Simulation summary

## sodium tantalum antimonide NaTa₄Sb₂ (space group I4/mmm)
r2SCAN+rVV10 results
theoretical density: 11.29 g/cc
ΔE vs. competing phases: 25 meV/atom
E_coh per atom: 5.97 eV per atom
electronic DOS g(EF): 0.30 per eV per atom

## sodium yttrium zirconium nitride NaY₆Zr₂N₉ (space group P6̄m2)
r²SCAN results
theoretical density: 5.64 g/cc
ΔE vs. competing phases: 58 meV/atom
E_coh per atom: 6.24 eV per atom

## tantalum gold nitride Ta₃Au₂N₂ (space group P6₃/mmc)
r²SCAN results
theoretical density: 16.65 g/cc
ΔE vs. competing phases: 160 meV/atom
E_coh per atom: 6.39 eV per atom
electronic DOS g(EF): 0.48 per eV per atom

## cesium sodium tin oxide CsNaSn₂O₃ (space group R32)
r²SCAN results
theoretical density: 4.47 g/cc
ΔE vs. competing phases: 65 meV/atom
E_coh per atom: 3.93 eV per atom

## Zn15PdTe15 (space group Pmn21)
r²SCAN results
theoretical density: 5.73 g/cc
ΔE vs. competing phases: 39 meV/atom
E_coh per atom: 2.47 eV per atom

## rock salt InTe
r2SCAN+rVV10 results
theoretical density: 6.79 g/cc
ΔE vs. competing phases: 48 meV/atom
E_coh per atom: 2.97 eV per atom
electronic DOS g(EF): 0.45 per eV per atom
experiment: InTe (I4/mcm): density 6.29 g/cm³ (298 K)

## zinc beryllium telluride Zn₃BeTe₄ (space group P2₁/m)
r2SCAN+rVV10 results
theoretical density: 5.48 g/cc
E_coh per atom: 2.81 eV per atom

## Rb2PtSn3 (space group P-62m)
r2SCAN+rVV10 results
theoretical density: 5.54 g/cc
ΔE vs. competing phases: 148 meV/atom
E_coh per atom: 3.34 eV per atom
electronic DOS g(EF): 0.47 per eV per atom

## Zn₂(C₂H₈N₂)(HPO₃)₂ (space group P2₁/c)
r²SCAN results
theoretical density: 2.37 g/cc
ΔE vs. competing phases: 73 meV/atom
E_coh per atom: 4.12 eV per atom

## yttrium gallium tungsten oxide Y₁₁GaW₁₂O₄₈ (space group P1)
r2SCAN+U results
theoretical density: 7.34 g/cc
ΔE vs. competing phases: 81 meV/atom

## strontium neodymium gallium oxide SrNdGaO₄ (space group P4/nmm)
r²SCAN results
theoretical density: 6.29 g/cc
ΔE vs. competing phases: 26 meV/atom

## Ga₁₄Ge₁₀N₃₂Zn₇ (space group Pm)
r²SCAN results
theoretical density: 5.98 g/cc
ΔE vs. competing phases: 17 meV/atom
E_coh per atom: 4.28 eV per atom